Task: estimate the AM05 result for MgLa₃O (space group Pm-3m).
Answer: theoretical band gap 0.0 eV

Q: What does PBEsol give for Ag₄TeO₄S (space group P2₁3)?
A: The theoretical smallest direct gap is 1.100 eV.

Task: estimate the rMS-RPBEl result for Sn₃Ge₂Si (space group P3m1) ((0001) plane strained biaxially by +1.5%).
Answer: theoretical band gap 0.0 eV

Task: estimate the PBEsol result for PbMgZnSe₃ (space group P3m1).
Answer: hole mass (harmonic mean over directions) 0.647 m_e

Task: estimate the mBEEF result for Rb₂MoBr₅I (space group I4mm) (remark: doubtful: it includes the strain energy of another functional's geometry).
Answer: formation energy -1.3 eV per atom

Task: estimate the r2SCAN result for Ta8Ru (space group I4/mmm).
Answer: lattice constant a 9.846 Å, lattice constant c 3.248 Å, density 16.34 g/cm³, mean distance to the nearest neighbour 2.810 Å, shortest distance from Ta to its first shell of neighbours 2.791 Å and longest distance from Ta to its first shell of neighbours 3.318 Å

Q: What does rSCAN give for NbRu₄Mo₅ (space group P4/mmm)?
A: The density of states within about 0.2 eV of the Fermi level is 1.185 states/eV per atom.

Task: estimate the BEEF-vdW result for Mo₃Cr₅ (space group P4/mmm).
Answer: formation energy 0.1 eV per atom

Q: What does r2SCAN give for AuAgGe₄P₄ (space group P2/c)?
A: The theoretical band gap is 0.0 eV.

Task: estimate the DD-RSH-CAM result for BiAs₇O₁₂ (space group P1).
Answer: theoretical smallest direct gap 4.407 eV

Task: estimate the SevenNet-l3i5+D3(BJ) (machine-learned potential) result for PdHgF₆ (space group R-3).
Answer: volume 14 Å³ per atom

Task: estimate the r2SCAN+D3(BJ) result for C₄H₁₀F₄GeS₂ (space group P2₁/c) (external pressure of 1.5 GPa) (remark: doubtful).
Answer: mean electron effective mass 3.46 electron masses